Calculated properties

crystal & symmetry & system & method & remark & result \\
\hline
beta-trisilicon tetranitride & - & S_N center, 2c site, 3 Si neighbors, mean distance 1.73 Å, chemical potentials giving the lowest formation energy: Δμ(S) = -1.14 eV, Δμ(N) = -2.23 eV (elemental references) & r2SCAN with HSE06 band edges & not converged with the cell's size; not checked against measurements & formation energy with Fermi level at valence band top (charge +1) 0.17 eV; formation energy with Fermi level at valence band top (charge 0) 4.31 eV; formation energy with Fermi level at valence band top (charge -1) 8.09 eV; formation energy with Fermi level in mid gap 3.06 eV \\
gaseous TaO & - & name: tantalum monoxide & binary-encounter-Bethe (BEB) theory on Hartree-Fock orbitals with an ωB97M-V threshold & not checked against measurements; Hartree-Fock's electronic state may differ from DFT's & peak total electron-impact ionization cross section 6.60 Å²; electron energy at the peak of the ionization cross section 64 eV \\
gas-phase dissociative electron attachment e⁻ + ScCp3 → ScCp2⁻ + Cp & - & - & ωB97M-V//ωB97X-D3(BJ) & not checked against measurements; a ground state's spin is unsure & thermochemical threshold energy at 0 K 3.14 eV \\
α-cristobalite SiO2 (101) with silanol number α_OH = 4.9 nm⁻² (single silanols) & - & C atom (in C9H16HfN2; bonded to H, 2 C and Hf; one of 5 alike) of the adsorbed product of the step O-Hf(C5H5)(NMe2)2* + H → O-Hf(C5H5)(NMe2)(NMeCH2)* + H2 (earlier: HfCp(NMe2)3 binds at O-H and loses NMe2 as HNMe2), at a coverage of 0.61/nm² & PBEsol ΔSCF on r2SCAN+rVV10 geometries & not checked against measurements; the product may have lower forms & core-level C 1s binding-energy shift (relative to C bonded to H, 2 C and Hf in gaseous HfCp(NMe2)3) 0.19 eV \\
Pca2₁ Hf0.5Zr0.5O2 with 18.8% Fe on cation sites, compensated by vacancies on 4.69% of O sites & - & zero stress, one Hf13Zr13Fe6O61 special quasirandom structure (SQS) & HSE06 & not checked against measurements; an electronic state is unsure & Hill bulk modulus 188 GPa; Hill shear modulus 86 GPa \\
SiO2 cluster model Si(OH)2F-OSiH3 in the intermediate state of its Si–O bond-breaking reaction with OH⁻ in water & - & 1 further explicit water, etchant at 1 mol/L, associative path; at this point: adduct & ωB97M-V/SMD//B3LYP-D4 & - & Si-O Wiberg bond order (bond to the leaving group) 0.52; intrinsic atomic orbital charge on the central Si 1.90 e; intrinsic atomic orbital charge on the leaving O -1.02 e \\
(B, Gd)-codoped w-AlN with B on 4.17% and Gd on 4.17% of cation sites & - & zero stress, one Al44B2Gd2N48 special quasirandom structure (SQS) & PBEsol & - & static permittivity perpendicular to c (at fixed strain) 9.01; static permittivity along c (at fixed strain) 10.43 \\
HI on unpassivated, bare Cu(111) & - & associative (non-dissociative) adsorption at 1.14 nm⁻² & r2SCAN+rVV10 & at best metastable, as a reacted form is lower in r2SCAN+rVV10 & net Bader charge on the adsorbate 0.09 e; work function change on adsorption -0.69 eV \\
Co & P63/mmc & H trapped at a vacancy, ferromagnetic, vacancies in equilibrium, under 1 bar of H2, if no compound forms & PBEsol on rescaled RPBE geometries & not checked against measurements & log10 of the solubility in H atoms per host atom (100 °C) -26.0; log10 of the solubility in H atoms per host atom (400 °C) -15.5; log10 of the solubility in H atoms per host atom (800 °C) -10.6 \\
vanadium on W's site in free-standing monolayer WSe2 (2H) under 2% biaxial compression & - & - & r2SCAN+rVV10 & - & most stable charge with Fermi level in mid gap -1 e \\
trimethyl indium adsorbed on the bare (10-10) facet of AlN & - & associative (non-dissociative) adsorption at 1.08 nm⁻² & r2SCAN+rVV10 & partly dissociated, with a bond stretched by over 18%; at best metastable, as a reacted form is lower in r2SCAN+rVV10 & shortest bond from adsorbate In to surface Al 2.65 Å; shortest bond from adsorbate In to surface N 2.33 Å; shortest bond from adsorbate C to surface Al 2.07 Å; largest change in In-C bond length on adsorption 0.393 Å; largest change in C-H bond length on adsorption 0.014 Å \\
monoclinic gallia & - & Ge diffusing interstitially, path: the lowest for long-range travel along one line, charge +2 & r2SCAN & a rival form or path lies close; not checked against measurements & migration volume (positive if pressure raises the barrier) -2.2 Å³; slope of the migration barrier with tensile biaxial strain in the (001) plane 92 meV/%; slope of the migration barrier with tensile strain under uniaxial stress along [100] -1 meV/% \\
isolated Y⁰–Zr⁰ atom pair & - & spin treatment: unrestricted, state: lowest found & scalar-relativistic LDA & unlike r2SCAN's & net number of unpaired spins (1.6 Å apart) 1; net number of unpaired spins (2.4 Å apart) 1 \\
an isolated pair of neutral Mn and Sr atoms & - & lowest electronic state found & scalar-relativistic r2SCAN & - & highest occupied orbital energy (1.2 Å apart) -3.93 eV; highest occupied orbital energy (1.3 Å apart) -3.17 eV; highest occupied orbital energy (1.4 Å apart) -2.64 eV; highest occupied orbital energy (1.5 Å apart) -2.29 eV; highest occupied orbital energy (1.6 Å apart) -2.96 eV; highest occupied orbital energy (1.8 Å apart) -3.43 eV \\
Cu-segregated Mo(110)/Ru(0001) coincidence interface & - & Γ = 1/1.05 atoms/nm², 15:16 interface supercell, twisted by 24.7°, Ru lattice strained 3% and 0.9% & PBEsol & not checked against measurements; an idealized interface, with no sites tried inside the Ru & segregation energy from a substitutional site in bulk Mo (negative if bound) (most stable site) -0.61 eV \\
Cu3 adsorbed on the fluorinated α-Al2O3(0001) surface with 15.3 bridging F atoms per nm² & - & lowest-energy 3D or upright configuration & r2SCAN+rVV10 & - & shortest Cu-Cu distance within the cluster 2.25 Å; shortest distance to a surface F atom 2.14 Å; net Bader charge on the cluster 0.04 e; net Hirshfeld spin moment on the cluster 0.9 μB; adhesion energy against the free cluster frozen in this shape (positive if bound) 0.54 eV \\
LuHCl & R-3m & r2SCAN structure & PBEsol + Boltzmann transport with a constant mean free path & the same calculation in r2SCAN missed its lab check; without dispersion, so weakly bound layers or chains may lie too far apart; a component's sign depends on the scattering that is assumed; so anisotropic that a polycrystal's value can lie far from the mean; numerically unsure, as it hardly conducts in one direction & ordinary weak-field Hall coefficient at 295 K (negative if electron-like) (field along a) -56.7 ×10⁻¹⁰ m³/C; ordinary weak-field Hall coefficient at 295 K (negative if electron-like) (field along c) -22.3 ×10⁻¹⁰ m³/C; ordinary weak-field Hall coefficient at 295 K (negative if electron-like) (averaged over directions) -45.3 ×10⁻¹⁰ m³/C \\
normal Si-Si bond near the interface between Si(001) and SiO2 & - & 0.2 Å into the amorphous SiO2 from interface 2, total charge 0, reaction: Si-Si + HCl → Si-Cl + H-Si & HISS & one path at one site in one model; an end point may not be fully relaxed; not checked against measurements & energy of the initial state relative to the neutral site alone and HCl in the gas 0.32 eV \\
amorphous In-Ga oxide (In:Ga = 3:1) & - & In atom (bonded to 6 O at 2.03 to 2.33 Å), defect-free, quenched sample 1 & HSE06 on r2SCAN geometries & such values missed their lab check, which had only other elements; a learned potential made the glass & quadrupole coupling C_Q of ¹¹⁵In 208 MHz \\
ionizing electron–W(C6H6)(CO)3 collision producing W(CO)3 + C6H6⁺ + 2e in the gas phase & - & - & PBE0-D3(BJ)//ωB97X-D3(BJ) & not checked against measurements & thermochemical threshold energy at 0 K 12.36 eV \\
amorphous In-Ga oxide (In:Ga = 2:1) & - & O atom (neighbours Ga at 1.88 Å (which has 5 O), Ga at 2.04 Å (5 O), In at 2.15 Å (6 O); 2.49 Å from the defect) at an O vacancy (charge 0; the missing O was bonded to 1 In and 2 Ga; nearest metals Ga at 2.0 Å, In at 2.1 Å, Ga at 2.3 Å, In at 2.4 Å and In at 3.2 Å) & r2SCAN ΔSCF & not checked against measurements; a learned potential made the glass & core-level O 1s binding-energy shift (relative to its element's mean in the defect-free film) 0.18 eV \\
a-HfO2 (6.7 OH/nm²) & - & surface Hf atom (bonded to 6 O, and to I of the adsorbate; 3.1 Å below the adsorbate-free surface's top heavy atom) beside intact adsorbed HfI4, at a coverage of 0.84/nm² & PBEsol ΔSCF on r2SCAN+rVV10 geometries & its lab check passed, but had no case like this; one small patch, and a learned potential made the glass; its calibration, in a metal, may not carry over; less sure for a transition metal in a compound & core-level Hf 4f7/2 binding energy (from the vacuum level of the adsorbate-free surface, calibrated to one measured line) 20.53 eV \\
clean Pt(111) & - & one impact of a neutral 6.8 eV Xe atom, incident angle 45° (0° = normal), undeflected path 1.08 Å from one Pt and 1.87 Å from a second, both in the topmost layer, sample at 0 K, frame with the highest force on the projectile & r2SCAN+rVV10 on r2SCAN geometries & not checked against measurements; one trajectory, not a mean & potential energy (relative to the slab at rest and the projectile far away) 2.52 eV \\
polar orthorhombic (Pca21) Hf0.5Zr0.5O2 with Ce on 12.5% of the cation sites & - & (001) film at -2% biaxial strain, one quasi-random Hf14Zr14Ce4O64 cell & r2SCAN+rVV10 & not checked against measurements & mean static permittivity (at fixed strain) 24.0; static permittivity normal to the film (at fixed strain) 26.9; mean optical permittivity 5.17; static permittivity along the long axis a (at fixed strain) 20.7; static permittivity along b (at fixed strain) 24.4; static permittivity along the polar axis c (at fixed strain) 26.9 \\
the gas-phase dissociative electron attachment e⁻ + SiH2(NHtBu) → SiH2 + NHtBu⁻ & - & - & ωB97M-V//ωB97X-D3(BJ) & not checked against measurements & thermochemical threshold energy at 0 K 2.38 eV \\
isolated K⁰–Zr⁰ atom pair & - & lowest state found, referenced to the free atoms & scalar-relativistic CCSD(T) & not checked against measurements & interaction energy (2.6 Å apart) 0.288 eV; interaction energy (2.8 Å apart) -0.038 eV \\
C & Fd-3m & vacancy of C, net spin 2 μB at charge 0 and 3 μB at charge -1, in a metastable form at charge 0 & DD-r2SCAN & - & transition level above valence band (0/-1) 2.26 eV; transition level below conduction band (0/-1) 3.33 eV \\
amorphous-phase InGaZnO4 & - & Ga atom (with a share of the trapped electrons; neighbours O at 1.88, 1.89 and 1.91 Å; nearest metal In at 2.79 Å; 3.29 Å from the defect) at interstitial H (charge -1; as a hydroxyl; nearest metals Ga at 2.6 Å, Zn at 2.6 Å, Zn at 2.8 Å, In at 2.9 Å and In at 3.1 Å) & HSE06 ΔSCF on r2SCAN geometries & not checked against measurements; a learned potential made the glass; metals trap two of the electrons, and in HSE06 such forms are almost never as stable as charge +1; without the cell's charged background, about 0.2 eV higher per unit of positive charge & core-level Ga 2p binding-energy shift (relative to its element's mean in the defect-free film) -0.54 eV \\
clean NiSi(010) (Pnma setting, b the shortest axis) & - & surface Ni atom (bonded to 6 Si, and to Mo of the adsorbate; 1.3 Å below the adsorbate-free surface's top heavy atom) beside intact adsorbed MoO2Cl2, at a coverage of 0.89/nm² & RPBE ΔSCF on r2SCAN+rVV10 geometries & its lab check passed, but had no case like this; the thin slab distorts; the surface is metastable, as it has a lower form & core-level Ni 2p3/2 binding-energy shift (relative to the substrate's own line) -0.20 eV \\
cyclo[CH2CH2CH2CH2CH2]* → cyclo[CH2CH2CH2CH2CH]* + H* on Rh(111) & - & - & harmonic transition-state theory on r2SCAN+rVV10//rev-vdW-DF2 & the same calculation in rev-vdW-DF2 missed its lab check on barriers; the slab's lower magnetic state isn't used & log10 of the forward rate constant in s⁻¹ (200 °C) 7.4; log10 of the forward rate constant in s⁻¹ (300 °C) 8.3; log10 of the forward rate constant in s⁻¹ (400 °C) 9.0; log10 of the backward rate constant in s⁻¹ (300 °C, per site at unit coverages) 6.6; log10 of the reaction probability per collision from the gas (300 °C) -0.7 \\
gas-phase ligand exchange between TaBr5 and AlH3 to form TaHBr4 and AlH2Br & - & - & PW6B95-D3(BJ)//ωB97X-D3(BJ) & not checked against measurements & transition-state enthalpy at 298 K (relative to the separated reactants, singlet path, step 2 of 2) -108.1 kJ/mol \\
CoSi & P213 & free-standing 1.31 nm thick (100) film, 24 atomic layers, both faces Co/Si-terminated and cut 0.87 Å above the next Co/Si layer & RPBE on rescaled r2SCAN geometries & functionals differ widely on its moments & largest atomic magnetic moment 0.18 μB; lowest atomic magnetic moment (negative if opposed to the largest) -0.18 μB; net sum of the atomic magnetic moments (per 24-atom cell) 0.00 μB \\